First-principles data

| formula | symmetry | case | method | remark | result |
|---|---|---|---|---|---|
| amorphous In-Ga-Zn oxide (In:Ga:Zn = 3:1:2) | - | O atom (bonded to 3 In and 1 Zn at 2.00 to 2.20 Å), defect-free, quenched sample 2 | r2SCAN meta-GGA | such values missed their lab check; a learned potential made the glass | ¹⁷O quadrupolar coupling constant C_Q 0.55 MHz; asymmetry parameter of the nuclear quadrupole interaction 0.80 |
| TaCl5 adsorbed on bare W(110) | - | coverage 0.88 per nm², intact | r2SCAN+rVV10 | partly dissociated, with a bond stretched by over 18%; at best metastable, as a reacted form is lower in r2SCAN+rVV10 | deformation energy of the substrate 0.32 eV; adsorbate strain energy (distortion/interaction analysis) 4.12 eV; adsorbate-surface interaction energy E_int at the adsorbed geometry -8.78 eV; nonlocal dispersion contribution to the adsorption energy -0.91 eV; change in vibrational zero-point energy (ZPE) due to adsorption 0.01 eV; highest adsorbate harmonic frequency 350 cm^-1 |
| SiH4 adsorbed on θ-TaN(0001), with a full layer of NH in the places of the next N | - | coverage 1.12 per nm², intact | RPA@PBEsol//r2SCAN+rVV10 | not checked against measurements; an idealized termination | adsorption energy, negative when adsorption is favourable -0.16 eV |
| first TS along the Si-N cleavage path for attack of HF on the silicon nitride model cluster Si(OH)F₂-NHSiH₃ (solvent: water) | - | 3 further explicit waters, etchant at 1 mol/L, associative path; at this point: Si-F forms and 2 H transfers | ωB97M-V/SMD//B3LYP-D4 | - | Wiberg bond index of the Si–N bond to the leaving group 0.79; IAO charge on the central Si atom 1.99 e; leaving N atom charge (IAO) -1.20 e; Wiberg bond order (WBO) of the forming silicon–fluorine bond 0.12 |
| the aqueous cleavage of the Si-N bond of Si(NH2)F2-NHSiH3 (a cluster model of silicon nitride) by HF with H3O⁺ | - | 3 further explicit waters, etchant at 1 mol/L, its parts already together, associative path | PBE0-D3(BJ)/SMD//B3LYP-D4 | this method missed its lab check; probably overstates the barrier, as another protonated group would leave first; ωB97M-V's Si-N barriers are far below those from measured etch rates | Gibbs free energy of activation ΔG‡ at 25 °C for the greatest climb from the reactants or any previously reached minimum (whether or not on the path) 47.6 kJ/mol; base-10 logarithm of the per-bond Eyring rate in s⁻¹ at 25 °C and a pre-associated etchant concentration of 1 mol L⁻¹ 4.5 |
| diamond cubic silicon | Fd3̄m | interstitial N atom paired with an interstitial O atom, charge +1, atom: Si with 1 N at 1.72 Å, 1 O at 1.83 Å and 3 Si at 2.31 to 2.57 Å, 1.7 Å from the defect | r2SCAN ΔSCF | such values missed their lab check; one k-point can split like atoms by about 0.3 eV; the frozen core may make Si's shifts 10 to 20% too large | Si 2p XPS chemical shift relative to the defect-free host 1.97 eV; initial-state Si 2p binding-energy shift with respect to the pristine crystal 1.54 eV; screening contribution to the Si 2p binding-energy shift with respect to the pristine crystal 0.43 eV |
| cubic yttrium oxide | - | interstitial Mo atom | G₀W₀@r2SCAN + r2SCAN relaxation energies | a lower state may be missing; less sure for a partly filled d or f shell; an unsure finite-size correction; the host's gap may be too narrow; not converged with the cell's size; not checked against measurements | E(6+/5+) - E_VBM 0.94 eV |
| CH₃OH* → CH₃* + OH* on Mo(110) precovered with 7.1 F atoms/nm² | - | 1.12 nm² cell | optB88-vdW//rev-vdW-DF2 | the same calculation in rev-vdW-DF2 missed its lab check on clean surfaces' barriers; the barrier may be too high, as the path starts above the reactants' lowest state; the layer rearranges into a higher form than its reference, and a lower one may exist | activation barrier relative to the adsorbed reactant 1.33 eV; transition-state energy relative to the gas-phase reactant 0.35 eV; transition-state energy relative to that on the clean surface, both referenced to the gas phase 0.21 eV |
| ZnO (P63mc) with Si on 2.08% of the Zn sites (8.8×10²⁰ cm⁻³) | - | periodic array of neutral dopants, at the undoped r2SCAN lattice, no spin-orbit coupling | r2SCAN meta-GGA | the same calculation in HSE06 missed its lab check | calculated doping-induced band gap change between the host-like band edges -0.066 eV |
| atomic O adsorbed on β-Si3N4(0001) with 6.0 Cl and 6.0 NH per nm² | - | coverage 0.67 per nm², reacted: OCl (with Cl from the surface, on Si) | r2SCAN+rVV10 | not checked against measurements; other products may be lower | adsorption energy of the reacted state relative to the gas-phase molecule (negative if exothermic) -2.74 eV |
| amorphous HfO2 with 6.7 OH per nm² | - | surface O atom (bonded to H and Hf, and to Al of the adsorbate; donating an H bond to O; 1.3 Å below the adsorbate-free surface's top heavy atom) beside intact adsorbed AlEt3, coverage 0.84 per nm² | HSE06 ΔSCF on r2SCAN+rVV10 geometries | its lab check passed, but had no case like this; one small patch, and a learned potential made the glass | oxygen 1s ionisation energy referred to the adsorbate-free surface's vacuum level after calibration against a single measured line 535.96 eV; EB(O 1s) − EB(substrate O 1s) 1.61 eV |
| gaseous CH2ClI | - | name: chloroiodomethane | ωB97X-D3(BJ) | - | θ(H–C–I) 107 deg |
| Cl at the Σ17 (410)[001] symmetric tilt grain boundary in fcc Cu | - | one solute atom per 0.79 nm² | RPBE | only its sign in r2SCAN was checked against measurements | free-surface minus interface segregation energy per solute atom (Rice-Wang, negative = embrittling), with the solute at its as-cleaved surface site -2.68 eV |
| otherwise clean Ge(001)-2×1 in which one C atom replaces the first atom's dimer partner | - | reaction H* + H* → H2(g) (recombinative desorption) at neighbouring atoms of two dimers in one row (Ge-H and Ge-H), 2.56 nm² cell | transition-state theory on r2SCAN+rVV10 | this method missed its lab check on barriers; a spin crossing wasn't calculated | decadic logarithm of the kinetic constant for passing over the barrier, k in s⁻¹, at 300 °C -0.2; decadic logarithm of the kinetic constant for passing over the barrier, k in s⁻¹, at 400 °C 1.8; decadic logarithm of the kinetic constant for passing over the barrier, k in s⁻¹, at 500 °C 3.3 |
| the gas-phase reaction Hf(CH3)2Cp2 + cyclo[CH2SiH2CH2SiH2] → Hf(CH2SiH2CH2SiH2CH3)(CH3)Cp2 | - | second reactant: a molecular model of a carbosilane ring of two Si; surface modeled: a low-k organosilicate | transition-state theory with Eckart tunneling on r2SCAN-D4//ωB97X-D3(BJ) | not checked against measurements; another of the model's groups binds in the highest saddle, which may lie too low | log10 k_HPL at 100 °C (k in cm³/molecule/s) -39.9; log10 k_HPL at 200 °C (k in cm³/molecule/s) -35.2; log10 k_HPL at 300 °C (k in cm³/molecule/s) -32.0; log10 k_HPL at 400 °C (k in cm³/molecule/s) -29.8 |
| cation-codoped polar orthorhombic Hf₀.₅Zr₀.₅O₂ containing Y (6.25% of cation sites) and Ta (6.25% of cation sites) | - | (001) film at -2% biaxial strain, one quasi-random Hf14Zr14Y2Ta2O64 cell | r2SCAN+rVV10 | - | effective CN of Ta 6.7; mean bond length of tantalum atoms 2.035 angstrom; effective CN of O 3.4; mean bond length of oxygen atoms 2.119 angstrom |
| gaseous V(OiPr)3 | - | name: triisopropoxovanadium | ωB97M-V without VV10//ωB97X-D3(BJ) | not checked against measurements | orientationally averaged static electronic polarizability 24.1 Å3 |
| aqueous cleavage of the Ge-N bond of Ge(OH)3-NHGeH3 (a cluster model of germanium oxynitride) by F⁻ | - | 3 further explicit waters, etchant at 1 mol/L, associative path | ωB97M-V/SMD//B3LYP-D4 | this method missed its lab check | IM3 adduct electronic energy (vs. free reactants) -50.5 kJ/mol; ΔE_elec of TS4 (Ge–N cleavage) vs. separated reactants -32.5 kJ/mol; product complex (PC) electronic energy relative to infinitely separated reactants -76.9 kJ/mol |
| SiI adsorbed on Si/Ti-terminated Ti5Si3(0001) | - | - | rev-vdW-DF2 | this method missed its lab check; the program warned about an electronic state | E_form (ref. SiH₄(g), HI(g), H₂(g)) -2.04 eV |
| gas-phase ion-pair formation e⁻ + SnCl3(OtBu) → SnCl3⁻ + OtBu⁺ (rearranged) + e⁻ | - | - | r2SCAN-D4//ωB97X-D3(BJ) | not checked against measurements | minimum energy thermochemically required for the reaction at 0 K 4.90 eV |
| aqueous Ge-O scission with F⁻ as the etching species (GeCl(OH)₂-OGeH₃ cluster for GeO₂) | - | 3 further explicit waters, etchant at 1 mol/L, an alternative to the lowest path found, associative path | ωB97M-V/SMD//B3LYP-D4 | this method missed its lab check | Δ‡G at 25 °C (greatest increase from the reactants or any preceding local minimum) 79.5 kJ/mol |
| Rh_3/α-MoO₃(010) (clean surface) | - | lowest flat-lying form | r2SCAN+rVV10 | - | minimum Rh–Rh distance within the cluster 2.53 angstrom; shortest distance to a surface O atom 1.94 angstrom; total Bader charge of the cluster 1.41 e; net spin magnetisation of the cluster by Hirshfeld partitioning 0.9 Bohr magnetons; cluster–substrate binding energy excluding the relaxation of the detached cluster (positive = bound) 6.82 eV |
| bare alpha-Al₂O₃ (0001) | - | surface Al atom (bonded to H and 3 O; 0.6 Å above the adsorbate-free surface's top heavy atom; one of 2 alike) beside reacted SiH2 (split into Si (on O) and 2 × H (on Al)), coverage 0.73 per nm² | PBEsol ΔSCF on r2SCAN+rVV10 geometries | its lab check passed, but had no case like this; its calibration, in a metal, may not carry over; other products may be lower | aluminum 2p3/2 ionisation energy referred to the adsorbate-free surface's vacuum level after calibration against a single measured line 77.73 eV |
| Ti-doped t-HfO₂ (P42/nmc, 6.25% Ti on cation sites) | - | clamped to the polar phase's (001) plane at -2% biaxial strain, in its own lowest orientation, one quasi-random Hf30Ti2O64 cell | HSE06 on r2SCAN+rVV10 geometries | not checked against measurements; the tetragonal cell is distorted, and is tetragonal only on average | calculated bandgap (counting any defect levels) 5.19 eV |